First-principles data

Q: What does TASK give for interstitial C near the interface of HfO2/SiO2 on Si(001) (model 2) (0.1 Å into the amorphous SiO2 from interface 3, the second interface of SiO2 with HfO2, bonded to 2 O + 1 Si at charge +2, bonded to 1 Hf + 1 O + 1 Si at charge -1) (remark: one site in one model; includes a wider rearrangement of the stack; the same calculation in HSE06 missed its lab check)?
A: The thermodynamic charge-state transition energy (0/-1) from the top of the silicon valence band is 0.77 eV.